Simulation summary

| Crystal | Space group | Case | Theory | Work function [eV] |
|---|---|---|---|---|
| W2Si3 | I4/mmm | (105) surface | r2SCAN | 4.7 |
| Pt₂PbSb | Pmmn | (102) slab | PBEsol | 4.4 |
| NaY₂S₃ | P3̄m1 | (011̄3) slab | r2SCAN | 2.5 |
| Mg8Bi7 | P-3m1 | (0001) surface | r2SCAN+rVV10 | 4.2 |
| PdSnTe | P2₁3 | (201) slab | r2SCAN | 4.5 |
| Fe₈Ga | C2/m | (101̄) slab | r2SCAN | 3.9 |
| Ge3Te4 | R-3m | (0001) surface | r2SCAN+rVV10 | 4.9 |
| LaCo₂Al₉ | P6/mmm | (112̄0) slab, spin-paired calculation | r2SCAN | 4.1 |